Computed values

| compound | symmetry | case | measured | method | result |
|---|---|---|---|---|---|
| cubic HfO₂ | Fm-3m | same cell size and shape as NpO₂ | unstrained HfO2 (monoclinic, P21/c): band gap 5.7 eV | GGA-PBEsol | calculated band gap E_g 3.3 eV |
| orthorhombic La₂AsTe | Cmme | - | - | GGA-PBEsol | Debye temperature derived from elastic moduli 244.6 K |